Computed values

Compound  Space group  Method  Result
AmSe2Cl2  C2/m  r2SCAN+rVV10  calculated energy band gap 0.0 eV
AgCaBa  No. 107  DFT-r2SCAN  minimum Ca–Ag interatomic distance 3.19 Å; minimum Ba–Ag interatomic distance 3.53 Å